Computed values

crystal, symmetry, system, functional, spread of the adsorption energy of H over BEEF-vdW's ensemble [eV], spread of the adsorption energy of CO over BEEF-vdW's ensemble [eV], spread of the adsorption energy of H less that of CO over BEEF-vdW's ensemble [eV]
(111)-oriented cubic Cu₃AsTe₄ surface, #215, slab: large, the study of adsorption in BEEF-vdW (on RPBE's structures), 0.07, 0.13, 0.14